DFT results

When the cadmium 3d core state in CdSiP₂ (I-42d) (reference: cadmium, in space group 194) is calculated with DFT (r2SCAN), the core-electron binding energy (CEBE) measured from the VB top is 404.35 eV, the core-electron binding energy shift (ΔCEBE) is -0.85 eV, the core-level binding energy shift due to initial-state effects is -1.44 eV and the BE shift due to core-hole screening is 0.60 eV.

When C16H20CaO12P2 (P-1) is calculated with r²SCAN+rVV10, the specific heat c_v at 298 K is 1.02 kJ/(kg K).

We ran DFT (r2SCAN) on Dy2Fe2Si2C (C2/m) and found that its rms atomic displacement of dysprosium per Cartesian direction at 298 K is 0.067 angstrom, its rms atomic displacement of iron per Cartesian direction at 298 K is 0.064 angstrom, its rms atomic displacement of silicon per Cartesian direction at 298 K is 0.071 angstrom and its rms atomic displacement of carbon per Cartesian direction at 298 K is 0.073 angstrom.

We ran HSE06 with spin–orbit coupling on negative charge carriers (e⁻) in InSbSe₄ (P2/m) and found that its (S²σ/τ)_max at T = 300 K is 4.8 ×10¹⁰ W/(m K² s), its (S²σ/τ)_max at T = 600 K is 11 ×10¹⁰ W/(m K² s) and its (S²σ/τ)_max at T = 900 K is 21 ×10¹⁰ W/(m K² s).

We ran r²SCAN+rVV10 and r²SCAN on Ba₃Sr₃As₄P₂ (P-62m) and found that its position of the strongest Raman peak is 241 cm⁻¹, its percentage share of the strongest Raman line in the spectrum's area is 41, its Raman efficiency dS/dΩ of the most intense line is 2000 ×10⁻⁹ per cm per sr, its Raman scattering efficiency dS/dΩ summed over all modes is 4900 ×10⁻⁹ per cm per sr and its mean optical dielectric constant is 7.12.

When BaLaAgO₃ (P2₁/m) (at 300 kelvin) is calculated with DFT (r2SCAN), the 50% quantile of the κ_L-weighted phonon frequency distribution is 44 cm⁻¹ and the 90% quantile of the κ_L-weighted phonon frequency distribution is 146 cm⁻¹.

We ran r²SCAN+rVV10 on BaYAgTe₂S (Cmcm) (at 600 kelvin) and found that its Λ_median of heat-carrying phonons is 15 nm, its median velocity of the phonons responsible for heat conduction is 1.9 km/s and its median lifetime of the phonons responsible for heat conduction is 7.8 ps.

We ran r²SCAN+U on MnZr2TaO8 (C2/m) (at 300 K) and found that its a-axis lattice thermal conductivity is 6.8 W/(m·K), its b-direction phonon thermal conductivity k_ph is 7.3 W/(m·K) and its c-axis phonon thermal conductivity k_ph is 7.5 W/(m·K).

We ran DFT (r2SCAN) on SrCuCrS3 (Cmcm) and found that its F_vib(50 K) is 36 meV per atom, its F_vib(100 K) is 33 meV per atom, its F_vib(200 K) is 16 meV per atom, its F_vib(298 K) is -10 meV per atom, its F_vib(600 K) is -134 meV per atom and its F_vib(1000 K) is -358 meV per atom.

When NiSiTe (Pca2₁) is calculated with DFT (r2SCAN) (remark: may be too low, without LO-TO splitting), the upper limit of the phonon spectrum is 357 cm⁻¹.

When mobile holes (h⁺) in layered perovskite Li₂SrTa₂O₇ (I4/mmm) is calculated with HSE06 with spin–orbit coupling, the thermoelectric power (TEP) at 900 K with doping of 1e+18 per cubic centimetre is 834 μV/K, the thermoelectric power (TEP) at 900 K with doping of 1e+19 per cubic centimetre is 636 μV/K, the thermoelectric power (TEP) at 900 K with doping of 1e+20 per cubic centimetre is 438 μV/K and the thermoelectric power (TEP) at 900 K with doping of 1e+21 per cubic centimetre is 247 μV/K.

When Rb₂MnO₃ (Cmcm) (at 300 kelvin) is calculated with r²SCAN+U, the cutoff frequency for 50% of the phonon heat transport in 100 nm grains is 236 cm⁻¹ and the cutoff frequency for 90% of the phonon heat transport in 100 nm grains is 507 cm⁻¹.

We ran r²SCAN+rVV10 on AgIn₄AlTe₈ (P-42m) (at 300 kelvin) and found that its Λ_median of heat-carrying phonons is 34 nm, its median velocity of the phonons responsible for heat conduction is 1.2 km/s and its median lifetime of the phonons responsible for heat conduction is 26 ps.

We ran r²SCAN with spin–orbit coupling on negative charge carriers (e⁻) in RuAsP (Pmn2₁) (remark: The undoped crystal's own electrons and holes change the coefficient by 10 μV/K or more up to 10¹⁹ per cm³ at 600 K and up to 10²⁰ at 900 K, and the second set's often at heavier doping and lower temperature too. Those values hang on the gap, and on giving electrons and holes the same relaxation time. r2SCAN usually makes a gap too narrow. HSE06 gives these bands a gap of 0.95 eV) and found that its thermoelectric power (TEP) at 900 K with doping of 1e+18 per cubic centimetre is -28 μV/K, its thermoelectric power (TEP) at 900 K with doping of 1e+19 per cubic centimetre is -162 μV/K, its thermoelectric power (TEP) at 900 K with doping of 1e+20 per cubic centimetre is -278 μV/K and its thermoelectric power (TEP) at 900 K with doping of 1e+21 per cubic centimetre is -131 μV/K.

When BaB4S7 (Pmn21) (at 300 K) is calculated with DFT (r2SCAN), the Λ_median of heat-carrying phonons is 100 nm, the median velocity of the phonons responsible for heat conduction is 3.0 km/s and the median lifetime of the phonons responsible for heat conduction is 23 ps.

When Mg2MnHfO6 (R3) (at 300 K) is calculated with r²SCAN+U, the a-axis lattice thermal conductivity is 9.5 W/(m·K), the b-direction phonon thermal conductivity k_ph is 9.5 W/(m·K) and the c-axis phonon thermal conductivity k_ph is 9.8 W/(m·K).